Computed values

1. TiRh3In2 [P4/mmm], hafnium substitutional on titanium (Hf_{Ti}), on 1 of 4 sublattice sites: SCAN+rVV10 (remark: doubtful: it includes the strain energy of another functional's geometry) substitution energy -0.1 eV
2. Hf2SnS4Se2 [P3m1], bismuth substitutional on sulfur (Bi_{S}) (site 4 of 4), on 1 of 16 sublattice sites: SevenNet-l3i5 (machine-learned potential) (remark: doubtful: it includes the strain energy of another functional's geometry) substitution energy 3.3 eV
3. KHBr2 [I4/mcm], selenium substitutional on bromine (Se_{Br}), on 1 of 16 sublattice sites: r2SCAN+rVV10 substitution energy 2.5 eV
4. ordered Sn0.25Si0.25Ge0.5 [Amm2], antimony substitutional on silicon (Sb_{Si}), on 1 of 8 sublattice sites: SCAN+rVV10 (remark: doubtful: it includes the strain energy of another functional's geometry) substitution energy 0.6 eV
5. NaNbO3 [R3c], lead substitutional on sodium (Pb_{Na}), on 1 of 8 sublattice sites: DFT-LDA (remark: doubtful: it includes the strain energy of another functional's geometry) substitution energy 1.8 eV
6. A15 Mo3Sn [Pm-3n], titanium substitutional on tin (Ti_{Sn}), on 1 of 8 sublattice sites: optB88-vdW (remark: doubtful: it includes the strain energy of another functional's geometry) substitution energy -1.2 eV
7. Pt2BiSe3 [R-3m], tin substitutional on bismuth (Sn_{Bi}), on 1 of 4 sublattice sites: r²SCAN (remark: doubtful: it includes the strain energy of another functional's geometry) substitution energy -0.2 eV
8. TiCoNiCu [F-43m], platinum substitutional on nickel (Pt_{Ni}), on 1 of 8 sublattice sites: vdW-DF-C09 (remark: doubtful: it includes the strain energy of another functional's geometry) substitution energy -0.6 eV